| formula | symmetry | case | method | remark | result | measured |
|---|---|---|---|---|---|---|
| chalcopyrite copper thiogallate | I4̄2d, No. 122 | - | LDA | - | hole conductivity effective mass (directional harmonic mean) 0.257 m0 | hole mass = 0.69 m_e (chalcopyrite) |
| Mg4AlNbO8 | I-4 | +1.12% shear strain between [001] and [100] | PBE | doubtful | hole conductivity effective mass (directional harmonic mean) 2.992 m0 | - |
| ordered Ge₂.₅Si₀.₅N₄ | I4̄, No. 82 | - | PBEsol | doubtful | hole conductivity effective mass (directional harmonic mean) 1.415 m0 | - |
| ordered GaTe₀.₂₅Se₀.₇₅ | P3m1, No. 156 | +0.5% biaxial strain in the (0001) plane | PBE+D3(BJ) | - | hole conductivity effective mass (directional harmonic mean) 0.127 m0; strain-induced change in total energy 0.359 meV per atom; average in-plane stress (σxx + σyy)/2 (tensile > 0) 0.508 GPa | - |
| InBN₂ | P4̄m2, No. 115 | - | WC | - | hole conductivity effective mass (directional harmonic mean) 0.292 m0 | - |
| alpha-LiSiNO | - | -3.6% uniaxial strain along [010] | r2SCAN+D3(BJ)-ATM | - | hole conductivity effective mass (directional harmonic mean) 2.243 m0; strain-induced change in total energy 6.666 meV per atom; uniaxial normal stress (compression negative) -6.314 GPa | - |
| chalcopyrite magnesium silicon arsenide | - | - | MS2 | - | hole conductivity effective mass (directional harmonic mean) 0.282 m0 | - |
| titanium orthosilicate (TiSiO₄) | F4̄3m, No. 216 | at 6 GPa | r²SCAN | doubtful | hole conductivity effective mass (directional harmonic mean) 1.630 m0 | - |
| ordered ZnS₀.₈Te₀.₂ | I4̄m2, No. 119 | - | PBEsol | - | hole conductivity effective mass (directional harmonic mean) 0.452 m0 | - |
| InGa3O6 | Cm | -3% biaxial strain in the (010) plane | LDA | doubtful | hole conductivity effective mass (directional harmonic mean) 0.812 m0 | - |
| ordered PtSe₀.₂₅S₁.₇₅ | - | nanosheet, +0.5% biaxial strain in its plane | PBE | - | hole conductivity effective mass (directional harmonic mean) 0.791 m0; strain-induced change in total energy 0.449 meV per atom; mean normal membrane stress (tension positive) 0.521 N/m | - |
| layered perovskite Ti₃La₂Na₂O₁₀ | - | - | r²SCAN | doubtful | hole conductivity effective mass (directional harmonic mean) 1.617 m0 | - |